Calculated properties

H_{i} in half-Heusler IrTiSb was studied in the study of a defect (r²SCAN, against HSE06's band edges), where its mid-gap defect formation energy in the most favourable chemical-potential limit equals 1.71 eV and its H⁺ interstitial formation energy at the valence band edge equals 0.86 eV. H_{i} in ZnMgCu2Na2Te4 in No. 6 was studied in the study of a defect (r²SCAN, against HSE06's band edges), where its mid-gap defect formation energy in the most favourable chemical-potential limit equals 1.03 eV. Within the study of a defect (r²SCAN+rVV10, against HSE06's band edges), H_{i} in lead thorium iodide PbThI6 in No. 163 is found to have a mid-gap defect formation energy in the most favourable chemical-potential limit of 1.70 eV and a H⁺ interstitial formation energy at the valence band edge of 0.38 eV. N_{O} in delafossite CuLaO2 was studied in the study of a defect (r²SCAN, against HSE06's band edges), where its mid-gap defect formation energy in the most favourable chemical-potential limit equals 3.72 eV. Within the study of a defect (r²SCAN+rVV10, against HSE06's band edges), H_{i} in Nb2TeSe3I4 in No. 2 is found to have a mid-gap defect formation energy in the most favourable chemical-potential limit of 1.64 eV and a H⁺ interstitial formation energy at the valence band edge of 1.45 eV. Within the study of a defect (r²SCAN+rVV10, against HSE06's band edges), H_{i} in Sn2Mg2As3P in No. 5 is found to have a mid-gap defect formation energy in the most favourable chemical-potential limit of 1.35 eV. Within the study of a defect (r²SCAN+rVV10, against HSE06's band edges), H_{i} in calcium tin sulfide CaSnS2 in No. 166 is found to have a mid-gap defect formation energy in the most favourable chemical-potential limit of 1.50 eV and a H⁺ interstitial formation energy at the valence band edge of 1.27 eV. Within the study of a defect (r²SCAN+rVV10, against HSE06's band edges, with one trapped carrier's self-interaction removed), Pb_{Bi} in Bi3O4I in No. 123 is found to have a mid-gap defect formation energy in the most favourable chemical-potential limit of 1.34 eV. Interstitial Cu in Ta12MoO33 in C2 was studied in the study of a defect (r²SCAN, against HSE06's band edges), where its mid-gap defect formation energy in the most favourable chemical-potential limit equals -0.88 eV and its formation energy of interstitial Cu at mid-gap, referenced to elemental Cu equals -0.88 eV. P_{S} in CuAg2LiSi2S6 in No. 7 was studied in the study of a defect (r²SCAN, against HSE06's band edges), where its mid-gap defect formation energy in the most favourable chemical-potential limit equals 0.43 eV. Within the study of a defect (r²SCAN+rVV10, against HSE06's band edges), Sb_{S} in copper indium gallium sulfide Cu2InGaS4 in No. 82 is found to have a mid-gap defect formation energy in the most favourable chemical-potential limit of 1.26 eV. Cu on Zn's site in ZnAlAsS in Pmn21 was studied in the study of a defect (r²SCAN, against HSE06's band edges, with one trapped carrier's self-interaction removed), where its mid-gap defect formation energy in the most favourable chemical-potential limit equals 0.16 eV. Within the study of a defect (r²SCAN, against HSE06's band edges), interstitial Cu in coesite (SiO2) in C2/c is found to have a mid-gap defect formation energy in the most favourable chemical-potential limit of 3.04 eV and a formation energy of interstitial Cu at mid-gap, referenced to elemental Cu of 3.04 eV. Within the study of a defect (r²SCAN+rVV10, against HSE06's band edges), P on S's site in Ag3Al5S9 in P1 is found to have a mid-gap defect formation energy in the most favourable chemical-potential limit of 0.91 eV. Within the study of a defect (r²SCAN, against HSE06's band edges), H_{i} in Tm2O2Te in No. 139 is found to have a mid-gap defect formation energy in the most favourable chemical-potential limit of 1.23 eV and a H⁺ interstitial formation energy at the valence band edge of 1.30 eV. N_{O} in Cu2GeO3 in No. 9 was studied in the study of a defect (r²SCAN, against HSE06's band edges), where its mid-gap defect formation energy in the most favourable chemical-potential limit equals 1.76 eV.